DFT results

According to r2SCAN with HSE06 band edges, substitutional vanadium on the In site in rhombohedral ZnInGaO₄ (space group R3m, no. 160) (remark: such peaks were too low in GaN; this method missed its lab check on levels) has an emission maximum assuming radiative electron capture by a center of charge +2 of 0.78 eV.
At the PBE0-D3(BJ) level, the gas-phase reaction SiF3(Me-amd) → SiF2(Me-amd) + F (Me-amd: N,N'-dimethylacetamidinato) shows a ΔH_diss(298 K) of the bond of 645.9 kJ mol⁻¹ and an entropy of reaction at 298 K and 1 bar of 157 J/(mol K).
At the optB88-vdW//rev-vdW-DF2 level, AlBr2 adsorbed on W(110) (remark: the same calculation in rev-vdW-DF2 missed its lab check; a bond is so stretched that an adsorbate may be little more than its pieces; some starts fell apart, so it may be short-lived) shows a formation energy, ΔE_form, using solid Al, HBr gas and H₂ gas as references of -4.43 eV.
At the HSE06 level, oxygen vacancy (V_O) close to the interface between amorphous ZrO₂ and amorphous Al₂O₃ (5.6 Å into the amorphous ZrO2 from interface 2, at a site bonded to 3 Zr) (remark: one site in one model; a nearby site is lower; a lower state of another sort isn't counted; the defect moves or rebonds away from this site; includes a wider rearrangement of the stack; not converged with the cell's size; a lower structure may be missing; this method missed its lab check) shows a +2/+1 CTL referenced to the VBM of amorphous ZrO₂ of 3.11 eV, a trap level (+2/+1) below EC of a-ZrO₂ of 1.96 eV, a +2/+1 CTL referenced to the VBM of amorphous Al₂O₃ of 2.74 eV and a trap level (+2/+1) below EC of a-Al₂O₃ of 2.70 eV.
At the HSE06-D3(BJ)//r2SCAN+rVV10 level, tetrakis(dimethylamido)molybdenum adsorbed on dimerized Si(100)-(2×1) surface saturated with one H atom per dimer atom (1.18 nm² cell) (remark: not checked against measurements; an electron probably moves on adsorption) shows an energy change on adsorption of the intact molecule (negative if bound) of -0.85 eV.
At the HSE06 level, the point defect Gaᵢ in cubic GaP (in its lowest form at each charge) (remark: not checked against measurements) shows a thermodynamic transition level ε(+2/+1) relative to the valence band maximum at a hydrostatic volumetric strain of -1.5% of 0.521 eV, a thermodynamic transition level ε(+2/+1) relative to the valence band maximum at a hydrostatic volumetric strain of +1.5% of 0.574 eV, a (+2/+1) charge transition level above the VBM at -2% biaxial strain in the (001) plane of 0.431 eV, a (+2/+1) charge transition level above the VBM at +2% biaxial strain in the (001) plane of 0.457 eV, an ε(+2/+1) − E_VBM under [110] uniaxial stress at -1% strain of 0.478 eV and an ε(+2/+1) − E_VBM under [110] uniaxial stress at +1% strain of 0.523 eV.
At the r2SCAN+rVV10 level, Rh adatom on a free-standing h-BN monolayer with a 21.8° 5-7 grain boundary with B-B bonds (where it lands from below) shows a net atomic charge of Rh from Bader analysis of 0.20 e, a Hirshfeld spin population of Rh, N↑ − N↓ of 0.91 Bohr magnetons, a total magnetization of 1 Bohr magnetons, a minimum Rh–B distance of 2.22 angstrom and a minimum Rh–N distance of 2.26 angstrom.
According to rev-vdW-DF2//r2SCAN+rVV10, bis(ethylbenzene)molybdenum adsorbed on a full inhibitor layer of pyridine (bound by pyridine → C5H4N* + ½ H2; 4.6 per nm²) on Mo(110) (clean surface) (1.54 nm² cell) (remark: not checked against measurements; a structure isn't fully relaxed) has an energy change on adsorption of the intact molecule (negative if bound) of -0.67 eV.